When V_O in amorphous In-Sn-Zn-O (In:Sn:Zn = 4:1:1 at. ratio) is calculated with HISS (remark: a learned potential made the glass; not checked against measurements; only 5 of 24 sites gave a value; in r2SCAN it would probably ionise first at most sites; a larger cell would probably lower r2SCAN's barrier at most sites), the standard deviation over sites of the lowest single-hop vacancy migration barrier, charge 0 is 0.69 eV.
We ran DD-PBE0 on interstitial H in amorphous InGaZnO4 of low density (5.24 g/cm³) (remark: a learned potential made the glass; not checked against measurements; in r2SCAN it would probably ionise first at some sites) and found that its site-to-site standard deviation of the lowest H hopping barrier, metal-to-metal hops, q = -1 is 0.26 eV.
When H_i in a-Sn-Zn-O (Sn:Zn = 2:1) is calculated with DFT-HSE06 (remark: a learned potential made the glass; not checked against measurements; in r2SCAN it would probably ionise first at most sites; a larger cell would probably lower r2SCAN's barrier at some sites), the site-to-site standard deviation of the lowest H hopping barrier, metal-to-metal hops, q = -1 is 0.31 eV.
We ran DFT-r2SCAN on an O vacancy in amorphous In-W oxide (In:W = 14:1) (remark: a learned potential made the glass; not checked against measurements) and found that its standard deviation over sites of the lowest single-hop vacancy migration barrier, charge +2 is 0.31 eV.
When interstitial O in amorphous In-Ga oxide (In:Ga = 2:1) is calculated with DFT-HSE06 (remark: a learned potential made the glass; not checked against measurements; it may sooner change its charge at most sites; a lower hop is often missed), the standard deviation over sites of the lowest single-hop barrier (charge 0, the O-O bond passes to another pair of O) is 0.30 eV.